Computed values

Ni2SnSb (nickel tin antimonide) (space group P-6m2, hexagonal), (11-20)-oriented surface, slab thickness = 5.9 Å / DFT (PBEsol) / electronic DOS in a window of about ±0.2 eV centered on the Fermi energy 0.541 states/eV per atom
intermetallic Ti5CuAl4 (space group P4/mmm, tetragonal), (101)-oriented surface, slab thickness = 5.5 Å / DFT (PBEsol) / electronic DOS in a window of about ±0.2 eV centered on the Fermi energy 1.426 states/eV per atom
CaPd2In7 (space group I4/mmm) / HSE06 hybrid DFT / electronic DOS in a window of about ±0.2 eV centered on the Fermi energy 0.310 states/eV per atom
intermetallic La2NiAu2 (space group C2/m, monoclinic), (010)-oriented surface, slab thickness = 4.0 Å / r2SCAN meta-GGA / electronic DOS in a window of about ±0.2 eV centered on the Fermi energy 0.723 states/eV per atom
NbS2 (niobium sulfide) (space group R3m, rhombohedral), ultrathin sheet, 2-layer slab / rVV10 / electronic DOS in a window of about ±0.2 eV centered on the Fermi energy 0.660 states/eV per atom
intermetallic AgCuSn (space group F-43m, cubic), (110)-oriented surface, slab thickness = 4.3 Å / HSE12s / electronic DOS in a window of about ±0.2 eV centered on the Fermi energy 0.549 states/eV per atom
intermetallic SrZrPd2 (space group P4/mmm, tetragonal), (110)-oriented surface, slab thickness = 9.6 Å / mBEEF / electronic DOS in a window of about ±0.2 eV centered on the Fermi energy 0.702 states/eV per atom
intermetallic Co2NiAgAl4 (space group Cmmm, orthorhombic), (100)-oriented surface, slab thickness = 12.1 Å / DFT (PBEsol) / electronic DOS in a window of about ±0.2 eV centered on the Fermi energy 0.510 states/eV per atom